DFT results

Calculations on the Mo8 Nb1 W2(100) surface (C2/m) with DFT-r2SCAN yield a WF of 3.65 eV.

Calculations on the Nb4 Ni1 Si1(101) surface (P4/mcc) (spin polarisation off) with DFT-r2SCAN yield a WF of 4.04 eV.

With r2SCAN+rVV10, we obtain for the (010) surface of SrIrIn2 (Cmcm) a WF of 2.50 eV.

With DFT-r2SCAN, we obtain for the Ge1 La2 Si2(010) surface (Cmcm) a WF of 2.30 eV.

Calculations on the Co1 Ti1 Zr1(210) surface (Pnma) (spin polarisation off) with DFT-r2SCAN yield a WF of 3.99 eV.

Calculations on the Fe1 Ge2 Nd1(001) surface (P2₁/m) with DFT-r2SCAN yield a WF of 4.39 eV.

Calculations on the Pt7 Rh2(310) surface (C2/m) with r2SCAN+rVV10 yield a WF of 5.64 eV.

Calculations on the C1 Ta1 Ti2(101) surface (C2/m) with DFT-r2SCAN yield a WF of 3.52 eV.

With DFT-r2SCAN, we obtain for the Ir1 Nb5(021) surface (Cmmm) a WF of 3.72 eV.

Calculations on the (112) surface of Mg2MnGa3 (Cmcm) with DFT-r2SCAN yield a WF of 3.78 eV.

Calculations on the L12 YPd₃(221) surface with DFT-r2SCAN yield a WF of 3.87 eV.

With DFT-r2SCAN, we obtain for the Al1 Co2 Ru1(311) surface (Fm3̄m) a WF of 4.31 eV.

With DFT-r2SCAN, we obtain for the (100) surface of Y4PtTe (Pnma) a WF of 2.86 eV.

With DFT-r2SCAN, we obtain for the (111) surface of Sc12Co6Al (Im-3) a WF of 3.79 eV.

Calculations on the (112) surface of Ti4Ir3 (I4/mmm) with DFT-r2SCAN yield a WF of 3.87 eV.

Calculations on the (0001) surface of HfFe6Ge6 (P6/mmm) with DFT-r2SCAN yield a WF of 5.12 eV.

Calculations on the In1 Pt4 Sc3(221) surface (Pmma) with DFT-r2SCAN yield a WF of 3.88 eV.

With DFT-r2SCAN, we obtain for the B1 C2 Y2(110) surface (I4/mmm) a WF of 2.53 eV.

With r2SCAN+rVV10, we obtain for the Mo3 Nb1(311) surface (Fm3̄m) a WF of 3.88 eV.

With DFT-r2SCAN, we obtain for the B3 Nb2(170) surface (Cmcm) a WF of 4.43 eV.

With r2SCAN+rVV10, we obtain for the As2 Sc5 Se4(101̄) surface (C2/m) a WF of 3.84 eV.

With r2SCAN+rVV10, we obtain for the Ca2 Ir1 La1(031) surface (Pnma) a WF of 2.76 eV.

With DFT-r2SCAN, we obtain for the C1 Hf3 N2(010) surface (Immm) a WF of 2.36 eV.

With DFT-r2SCAN, we obtain for the Os1 Ta1 Zr1(110) surface (Imma) a WF of 3.91 eV.